Simulation summary

RPBE//r²SCAN+rVV10 gives the reaction N-H* + Pt(MeCp)Me3 → N-Pt(MeCp)Me2* + CH4 (first ligand exchange) on β-Si3N4(0001) surface with 6.0 NH2/nm² and 6.0 NH/nm² (slab area 1.50 nm² per cell) (remark: r2SCAN+rVV10 missed its lab check on barriers) an energy barrier relative to the adsorbed reactants of 2.48 eV, an energy of the activated complex with the isolated reactants taken as zero of 2.84 eV, an activation barrier for the reverse reaction, starting from the adsorbed products of 1.63 eV and an overall barrier for reaction and desorption, taken as the largest uphill energy difference from any earlier to any later state of 2.84 eV.
ωB97M-V/SMD//B3LYP-D4 gives the fourth transition state in the aqueous cleavage of the Ge-Ge bond of Ge(OH)-Ge at a corner of a ten-atom cage cut from germanium and capped with H, as on a (111) face (a cluster model of germanium) by water (3 further explicit waters, in pure water, associative path; at this point: H transfer) a partial charge on the central Ge from IAO population analysis of 0.88 e and an IAO partial charge of the leaving germanium atom of -0.18 e.
HISS + one-dimensional multiphonon theory with HSE06 coupling predicts that a Si vacancy (V_Si) in zircon (ZrSiO4) (N↑ − N↓ equivalent to 1 μB at q = -1 and 0 μB at q = -2, higher-lying local minimum at q = -2) (remark: one charge is never the lowest (negative U); one vibration describes it poorly; other routes probably dominate; such values missed their lab check badly, and real capture can be far faster) has a direct non-radiative multiphonon capture cross-section for holes at room temperature, defect initially in charge state -2 of 1.8e-24 cm².
DFT-r2SCAN predicts that interstitial N next to interstitial N in wurtzite AlN in P63mc (charge -2, Cs symmetry, local vibrational mode: the 2nd highest of 2, an asymmetric N-N-Al stretch) has a share of the mode's kinetic energy on the defect's N with the longer distance to its nearest N of 0.49, a fraction of the mode's kinetic energy on one N atom 1.54 Å from the defect N atom of 0.39, a modal KE fraction (Al neighbour, 1.77 Å from defect N) of 0.06 and an angle of the motion from the c axis (for the defect's N with the longer distance to its nearest N) of 68 degrees.
LC-ωPBE-D3(BJ)/SMD//B3LYP-D4 gives the aqueous cleavage of the Si-O bond of Si(OH)3-OB(OH)2 (a cluster model of borosilicate glass) by HF with H3PO4 (3 further explicit waters, etchant at 1 mol/L, its parts already together, associative path) (remark: this method missed its lab check; the change with temperature is unreliable) a base-10 logarithm of the per-bond Eyring rate in s⁻¹ at 80 °C and a pre-associated etchant concentration of 1 mol L⁻¹ of 1.3 and a base-10 logarithm of the per-bond Eyring rate in s⁻¹ at 160 °C and a pre-associated etchant concentration of 1 mol L⁻¹ of 1.4.
r²SCAN on HSE06 geometries gives C on O's site next to interstitial H in HfO2 in Pca21 (charge 0, spin 1/2, on the O site with 3 Hf at a mean 2.10 Å, about C1 symmetry, nucleus: C with 1 H at 1.10 Å and 3 Hf at 2.14 to 2.29 Å, part of the defect and with the most spin) (remark: this charge is never the stable one; the electron may be partly the host's own; in a test radical the isotropic part was over 25% off the all-electron value) a ¹³C Fermi contact term a of 92.0 MHz and an anisotropic ¹³C HFC A_aniso (A∥ = A_iso + 2A_aniso) of 63.8 MHz.
DFT-r2SCAN predicts that Ta at the coincidence interface of Mo(110) with Si-terminated 3C-SiC(111) (one solute atom per 0.84 nm², matched at 6:5 surface cells, rotated by 19.5°, SiC strained by 2.3% and 0.2%) (remark: not checked against measurements; an idealized interface, with no sites tried inside the SiC; includes a transfer of charge that parted faces wouldn't have) has a ΔE_seg (free surface) for a solute moving from a bulk Mo substitutional site onto the SiC fracture surface, negative if bound of 1.92 eV.
ωB97X-D3(BJ) gives gaseous CoCp(CO)(py)⁻ (doublet, anion of: carbonyl(cyclopentadienyl)(pyridine)cobalt) a Hirshfeld ρ_s(CO ligand) of -0.15 and a pyridine ligand spin population (Hirshfeld) of -0.84.
r²SCAN with HSE06 band edges predicts that substitutional Gd on the Ga site (Gd_Ga) in ordered Ga0.75Al0.25P in P-43m (ordered phase of the alloy) has a single stable charge state of the dopant of 0.00 e.
CCSD(T)//ωB97X-D3(BJ) gives the gas-phase dissociative electron attachment e⁻ + ScCl2(NHtBu) → ScCl2 + NHtBu⁻ (remark: not checked against measurements) a thermodynamic threshold energy at 0 K of 3.80 eV.
r²SCAN+rVV10//rev-vdW-DF2 gives the elementary step Mo(C6H6)2* → Mo(C6H6)* + C6H6* on Mo(321) at an O precoverage of 10.8 nm⁻² (cell cross-section 1.67 nm^2) (remark: the same calculation in rev-vdW-DF2 missed its lab check on clean surfaces' barriers; includes a transfer of charge that depends on the cell, and is probably overstated; an adsorbed state may be short-lived; it may split as it lands; the barrier may be far too high, as the top wasn't joined to the reactant; no saddle, as the path falls straight to the products) an energy of the highest point on the proposed path relative to the adsorbed reactant of 2.31 eV.
HSE06-D3(BJ)//r²SCAN+rVV10 with a CCSD(T) cluster correction gives the etch step (*C)3CH + HF(g) → (*C)2CHF + *CH (HF breaking the C-C back bond) on diamond(111), with one H on each top C atom (0.88 nm² cell) (remark: r2SCAN+rVV10 missed its lab check on barriers) an activation barrier relative to the adsorbed reactants of 5.89 eV, a transition-state energy minus the sum of the isolated reactant energies of 5.81 eV and an energy barrier for the reverse reaction of 0.66 eV.
PBEsol on HSE06 geometries predicts that W in an interstitial position (W_i) in alpha-gallium mononitride (charge +1, spin 1/2, about Cs symmetry, nucleus: Ga with 4 N at 1.89 to 1.98 Å and 1 W at 2.71 Å, 2.71 Å from the atom with the most spin) has a N↑ − N↓ in the atom's Voronoi cell of 0.022 electrons.
binary-encounter-Bethe (BEB) theory on G0W0 levels//ωB97X-D3(BJ) predicts that gaseous BMe2I (name: iododimethylborane) (remark: this method missed its lab check) has a maximum total EI cross section of 13.9 Å².
PBEsol ΔSCF on r²SCAN+rVV10 geometries gives a C atom (in C2H6Al; bonded to 3 H and Al, and to Zn of the surface) of reacted AlMe2Cl (split into C2H6Al (on F, O and Zn) and Cl (on Zn)) on wurtzite ZnO(10-10) fluorinated to 11.9 F/nm² (surface concentration Γ = 0.75 nm⁻²) (remark: its lab check passed, but had no case like this; the surface is metastable, as it has a lower form; other products may be lower) a C 1s BE (vs. E_vac of the adsorbate-free surface, one-point calibration to experiment) of 290.19 eV.
HSE06 on r²SCAN geometries predicts that an In atom (bonded to 5 O; to 6 O without the defect; 2.19 Å from the defect) at an O vacancy with one H 2.8 Å away (charge -1; as H on metal; the missing O was bonded to 4 In; the metals nearest to the vacant site are In at 1.7 Å, In at 2.0 Å, In at 2.2 Å, In at 2.4 Å and Ga at 3.4 Å) in a-In–Ga–Zn–O with cation ratio In:Ga:Zn = 3:2:1 (remark: such values missed their lab check, which had only other elements; a learned potential made the glass; it may ionize in a larger cell; metals trap two of the electrons, and in HSE06 such forms are almost never as stable as charge +1) has a ¹¹⁵In quadrupolar coupling constant C_Q of 343 MHz.
DFT-PBEsol gives Cl substituting for Pt in platinum dialuminide in Fm-3m, no. 225 (remark: not checked against measurements) a formation energy relative to the most stable Cl site in the extreme Pt-rich limit, where a native defect has zero formation energy of 0.05 eV.
r²SCAN+rVV10 predicts that an N atom (in C6H18N3Zr; bonded to 2 C and Zr; one of 2 alike) of the adsorbed product of the step O-Zr(NEtMe)3* + NH3 → O-Zr(NH2)(NEtMe)2* + HNEtMe (earlier: Zr(NEtMe)4 binds at O-H and loses NEtMe as HNEtMe) on silanol-terminated SiO2 (α-cristobalite, (101) face) with 4.9 single ≡Si–OH sites per nm² (surface concentration Γ = 0.61 nm⁻²) (remark: the product may have lower forms) has a shortest N–C bond length of 1.45 Å, a longest N–C bond of 1.46 Å, a bonded N–Zr distance of 2.03 Å and a perpendicular height above the outermost heavy atom of the adsorbate-free substrate of 2.7 Å.
HSE06 (relaxed in HSE06) + transition-state theory with r²SCAN prefactors gives an O vacancy in amorphous In-Zn oxide (In:Zn = 2:1) (168-atom sample no. 3) (remark: a learned potential made the glass; not checked against measurements; corrected for the glass's own relaxation; a lower path may be missing) a common logarithm of the defect's diffusion coefficient in cm² s⁻¹, charge state +2, 100 °C of -17.0, a common logarithm of the defect's diffusion coefficient in cm² s⁻¹, charge state +2, 200 °C of -13.5, a common logarithm of the defect's diffusion coefficient in cm² s⁻¹, charge state +2, 300 °C of -11.2 and a common logarithm of the defect's diffusion coefficient in cm² s⁻¹, charge state +2, 400 °C of -9.7.
rev-vdW-DF2 gives an ordered monolayer of the sulfonic acid C12H26O3S (R-SO3H → RSO3* + H*, R = dodecyl, H* on a surface anion) on bare tetragonal SrTiO3(001), TiO2-ended (3.3 molecules per square nanometre, with 1 in the computational cell) (remark: this kind of calculation missed its lab check; such tilts were far too large) a polar angle of the tail axis measured from the substrate normal of 56 deg.
rev-vdW-DF2 predicts that an ordered monolayer of the alkyne C8H6 (R-C≡CH → RCC* + ½ H2, R = phenyl) on clean rhodium (111) surface (remark: this kind of calculation missed its lab check) has a surface coverage that minimizes the energy per molecule (out of 3.22, 4.02 and 4.6) of 4.02 molecules/nm².
B3LYP-D4/C-PCM gives the first-formed intermediate of Si-Si bond scission in Si(SiH3)F2-SiH3 (cluster model of silicon) by F⁻ in aqueous solution (2 further explicit waters, etchant at 1 mol/L, associative path; at this point: adduct) a Si–Si distance to the leaving group of 2.354 Å.
PBEsol ΔSCF on r²SCAN+rVV10 geometries predicts that a C atom (in a molecule with no bond to the surface; bonded to 2 H and 2 C) of intact adsorbed EtCOOH on Si(100)-(2×1), with one OH and one H on each dimer, and every OH on the same side of the row (coverage 0.85 per nm²) (remark: the surface is metastable, as it has a lower form; at best metastable, as a reacted form is lower) has a C 1s BE (vs. E_vac of the adsorbate-free surface, one-point calibration to experiment) of 290.19 eV.
RPBE on r²SCAN geometries gives Be on N's site in MoN in Pnma (remark: not checked against measurements; the perfect host can distort, which makes this less sure) a solution energy of Be relative to bulk Be and N2 of 2.21 eV.